Calculated properties

Within r2SCAN+SOC, ordered Mg0.2Cd0.8S (#82) is found to have a r²SCAN bandgap including SOC of 2.02 eV.
InK2NaSb2 (#64) was studied in HSE06, where its theoretical band gap equals 1.27 eV.
CaMnGe2O6 (C2/c) was studied in r2SCAN+U, where its C44 equals 52.6 GPa, its C55 equals 34.7 GPa, its C66 equals 53.4 GPa, its C15 equals 17.5 GPa, its C25 equals 3.3 GPa and its C35 equals 17.6 GPa.
K4NpPr3S8 (#166) was studied in r2SCAN+rVV10, where its electron effective mass m_n* (density of states) equals 0.45 m_e, its effective conduction band density of states (300 K) equals 7.5e+18 per cm³, its energy of the next same-spin conduction band above the lowest conduction band equals 0.03 eV, its exchange splitting between the conduction band minima of the two spin channels equals 0.14 eV, its effective mass of a hole (m*_h) equals 2.3 m_e and its density of states effective mass of holes equals 2.9 m_e.
Within r2SCAN, AuIn2Sr2 (#38) is found to have an unscreened intraband plasma energy of 4.34 eV, a smallest principal Drude plasma energy ħω_p of 2.96 eV, a lowest plasmon frequency of 10.49 eV, a −ε_1/ε_2 at 633 nm of 0.73, an α_s (opaque sample) of 37 % and a visible light transmission (VLT) through a 10 nm film of 47 %.
PtTi2V (#131) was studied in r2SCAN, where its maximum ρλ over the transport axes equals 21.5 ×10⁻¹⁶ Ω m².
C12H16CdK2N12O16 (#12) was studied in r2SCAN+rVV10 shifted to the HSE06 gap, where its long-wavelength refractive index equals 1.67, its ε_∞ equals 2.81, its real part of the complex refractive index at 589 nm equals 1.70, its static electronic birefringence equals 0.329, its birefringence at 589 nm equals 0.352 and its Abbe number (ν_d) equals 43.
F3FeK (#65) was studied in r2SCAN+U, where its C11 equals 127 GPa, its C12 equals 66.2 GPa, its C13 equals 41.1 GPa, its C22 equals 133 GPa, its C23 equals 43.2 GPa and its C33 equals 140 GPa.
C11H10O2 (#2) was studied in r2SCAN+SOC, where its energy separation of the spin-split valence bands equals 0.00 meV, its k-linear spin-splitting coefficient of the valence band equals 0.00 eV Å, its CB spin splitting equals 0.00 meV and its coefficient α of the linear-in-k spin splitting in the conduction band equals 0.00 eV Å.
AsGa3Se2Te (#8) was studied in r2SCAN+rVV10, where its theoretical band gap equals 0.45 eV.
CuSSe (#198) was studied in r2SCAN, where its average atomic basin volume of copper from Bader analysis equals 11.6 Å³, its average atomic basin volume of selenium from Bader analysis equals 21.5 Å³ and its average atomic basin volume of sulfur from Bader analysis equals 19.8 Å³.
Li2CuInF8 (Cmmm) was studied in r2SCAN, where its splitting between the top valence band and the next same-spin band equals 0.00 eV.
Within r2SCAN+U, Fe3Li2O14P4 (#14) is found to have a Pugh ratio (K/G) of 1.96, a compressional wave velocity of 6.30 km/s, a transverse elastic wave velocity v_t of 3.47 km/s, a mean sound velocity v_m of 3.87 km/s, a Debye temperature θ_D of 515 K and a minimum phonon thermal conductivity of 1.5 W/(m K).
Within r2SCAN, GaNTi2 (#160) is found to have a number of electrons in occupied 2p states per N atom of 4.1 and a centre of gravity of the occupied N 2p states with respect to the Fermi energy of -5.57 eV.
Within r2SCAN, Fe2Pd2Rh3 (#65) is found to have a formation enthalpy of -0.05 eV/atom.
InTe (#160) was studied in r2SCAN+rVV10, where its splitting of the top two valence bands equals 0.98 eV.
Within r2SCAN, HfN5Y4 (#79) is found to have a C16 of -3.2 GPa.
Ra3S8V2 (#166) was studied in r2SCAN+rVV10 shifted to the HSE06 gap, where its theoretical onset energy in excess of the band gap E_g equals 0.18 eV, its direct absorption onset at α = 10 μm⁻¹ equals 2.56 eV, its 589 nm absorption coefficient due to k-conserving transitions equals 0.00 per μm and its ideal solar cell efficiency for a 0.5 μm thick absorber with direct absorption only equals 12.6 %.
CuPt2Zn3 (#164) was studied in r2SCAN, where its unscreened intraband plasma energy equals 6.55 eV, its smallest principal Drude plasma energy ħω_p equals 5.96 eV, its lowest plasmon frequency equals 13.44 eV, its −ε_1/ε_2 at 633 nm equals 1.8, its α_s (opaque sample) equals 24 % and its visible light transmission (VLT) through a 10 nm film equals 46 %.
Ni3Sc2Zn (#194) was studied in r2SCAN, where its orbital-resolved DOS at E_F for Sc 3d (eV⁻¹ per Sc atom) equals 0.62, its orbital-resolved DOS at E_F for Ni 3d (eV⁻¹ per Ni atom) equals 0.43 and its orbital-resolved DOS at E_F for Zn 3d (eV⁻¹ per Zn atom) equals 0.015.
Within r2SCAN, ordered Zr0.75Ti0.25 (#44) is found to have an ε″ (interband, 0.5 eV) of 49, an ε″ (interband, 0.75 eV) of 58, an ε″ (interband, 1 eV) of 45, an ε″ (interband, 1.25 eV) of 45, an ε″ (interband, 1.5 eV) of 36 and an ε″ (interband, 2 eV) of 30.
Within r2SCAN+SOC, CsF6TlZn (#74) is found to have an energy separation of the spin-split valence bands of 0.00 meV, a k-linear spin-splitting coefficient of the valence band of 0.00 eV Å, a CB spin splitting of 0.00 meV and a coefficient α of the linear-in-k spin splitting in the conduction band of 0.00 eV Å.
Within r2SCAN, Ba2P3Pd7Sc (#119) is found to have an EFG V_zz (Ba) of 8.35 ×10²¹ V/m², an asymmetry parameter of the electric field gradient at Ba of 0.00, a Ba quadrupolar coupling constant C_Q (absolute value) of 47.6 MHz, a Ba NQR frequency ν_NQR (highest line) of 23.8 MHz, an EFG V_zz (Sc) of 0.74 ×10²¹ V/m² and an asymmetry parameter of the electric field gradient at Sc of 0.00.
Ce4O10Th (#87) was studied in r2SCAN shifted to the HSE06 gap, where its direct absorption onset at α = 1 μm⁻¹ equals 3.59 eV, its theoretical onset energy in excess of the band gap E_g equals 0.07 eV, its direct absorption onset at α = 10 μm⁻¹ equals 3.76 eV, its 589 nm absorption coefficient due to k-conserving transitions equals 0.00 per μm and its ideal solar cell efficiency for a 0.5 μm thick absorber with direct absorption only equals 0.9 %.